crystal	symmetry	method	total magnetic moment per atom [μ_B/atom]
YCoSi2	P21/m	r²SCAN	0.15